Simulation summary

Crystal; Symmetry; Functional; Result
Eu3As2S8; R-3c; r2SCAN+rVV10; "number of electrons in occupied 5d states per Eu atom 1.3; number of electrons in occupied 4f states per Eu atom 6.9; occupied Eu 4f band centre relative to the VBM -0.07 eV; number of electrons in occupied 4s states per As atom 1.3; occupied As 4s band centre relative to the VBM -13.70 eV; number of electrons in occupied 4p states per As atom 2.7"
mawsonite SnFe2Cu6S8; -; DFT (r2SCAN); "number of electrons in occupied 3d states per Cu atom 9.7; occupied Cu 3d band centre relative to the VBM -2.29 eV; number of electrons in occupied 3d states per Fe atom 6.5; occupied Fe 3d band centre relative to the VBM -3.88 eV; number of electrons in occupied 5s states per Sn atom 1.2; occupied Sn 5s band centre relative to the VBM -9.03 eV"
PaNa2Po3; C2/m; r2SCAN+rVV10; "number of electrons in occupied 6d states per Pa atom 2.4; occupied Pa 6d band centre relative to the VBM -3.07 eV; number of electrons in occupied 5f states per Pa atom 1.8; occupied Pa 5f band centre relative to the VBM -0.53 eV; number of electrons in occupied 6p states per Po atom 4.6; occupied Po 6p band centre relative to the VBM -2.08 eV"
lanthanum polyphosphate; Cc; DFT (r2SCAN); "number of electrons in occupied 2p states per O atom 4.9; occupied O 2p band centre relative to the VBM -2.55 eV"
Sn4ZnAu3Sr2; P-4m2; DFT (r2SCAN); "number of electrons in occupied 5d states per Au atom 9.7; mean energy of the filled gold 5d states measured from the Fermi level -5.05 eV; number of electrons in occupied 3d states per Zn atom 10; mean energy of the filled zinc 3d states measured from the Fermi level -7.57 eV; number of electrons in occupied 5s states per Sn atom 1.6; mean energy of the filled tin 5s states measured from the Fermi level -7.46 eV"
Ba2GeP2; P21/c; r2SCAN+rVV10; "number of electrons in occupied 5p states per Ba atom 6.0; occupied Ba 5p band centre relative to the VBM -13.25 eV; number of electrons in occupied 4s states per Ge atom 1.4; occupied Ge 4s band centre relative to the VBM -8.99 eV; number of electrons in occupied 4p states per Ge atom 2.9; number of electrons in occupied 3p states per P atom 4.5"
MnTlLi2Cl6; P-1; r2SCAN+U+rVV10; "number of electrons in occupied 6s states per Tl atom 1.9; occupied Tl 6s band centre relative to the VBM -3.40 eV; number of electrons in occupied 6p states per Tl atom 0.7; number of electrons in occupied 3d states per Mn atom 5.1; occupied Mn 3d band centre relative to the VBM -4.16 eV; number of electrons in occupied 3p states per Cl atom 5.6"
Ni3Pt4Zn2; C2/m; DFT (r2SCAN); "number of electrons in occupied 3d states per Ni atom 8.8; mean energy of the filled nickel 3d states measured from the Fermi level -1.97 eV; number of electrons in occupied 5d states per Pt atom 9.2; mean energy of the filled platinum 5d states measured from the Fermi level -3.53 eV; number of electrons in occupied 3d states per Zn atom 10; mean energy of the filled zinc 3d states measured from the Fermi level -7.33 eV"
SnNi4La2P3; P-4m2; DFT (r2SCAN); "number of electrons in occupied 5d states per La atom 2.3; mean energy of the filled lanthanum 5d states measured from the Fermi level -3.15 eV; number of electrons in occupied 4f states per La atom 0.2; mean energy of the filled lanthanum 4f states measured from the Fermi level -2.01 eV; number of electrons in occupied 3d states per Ni atom 8.9; mean energy of the filled nickel 3d states measured from the Fermi level -2.05 eV"
VTi2Sb; P42/mmc; DFT (r2SCAN); "number of electrons in occupied 5p states per Sb atom 3.8; mean energy of the filled antimony 5p states measured from the Fermi level -4.27 eV"
RuLaB4; Pbam; DFT (r2SCAN); "number of electrons in occupied 2p states per B atom 2.4; mean energy of the filled boron 2p states measured from the Fermi level -4.31 eV"
Co6Nb3Si2; Im-3m; DFT (r2SCAN); "number of electrons in occupied 4d states per Nb atom 4.3; mean energy of the filled niobium 4d states measured from the Fermi level -2.67 eV; number of electrons in occupied 3d states per Co atom 7.9; mean energy of the filled cobalt 3d states measured from the Fermi level -2.39 eV; number of electrons in occupied 3p states per Si atom 3.0; mean energy of the filled silicon 3p states measured from the Fermi level -4.48 eV"
RbAsTe2; P1; r2SCAN+rVV10; "number of electrons in occupied 5s states per Te atom 1.9; occupied Te 5s band centre relative to the VBM -10.62 eV; number of electrons in occupied 5p states per Te atom 4.4; occupied Te 5p band centre relative to the VBM -2.09 eV"
GaCo3Ge2; P6/mmm; DFT (r2SCAN); "number of electrons in occupied 4s states per Ge atom 1.4; mean energy of the filled germanium 4s states measured from the Fermi level -9.34 eV; number of electrons in occupied 4p states per Ge atom 2.8; mean energy of the filled germanium 4p states measured from the Fermi level -4.25 eV"
Fe3Cr4Zr2C3; C2/c; DFT (r2SCAN); "number of electrons in occupied 2p states per C atom 3.2; mean energy of the filled carbon 2p states measured from the Fermi level -4.59 eV"
Sr2MnV2O9H; P21; r2SCAN+U; "number of electrons in occupied 1s states per H atom 0.3; occupied H 1s band centre relative to the VBM -7.22 eV"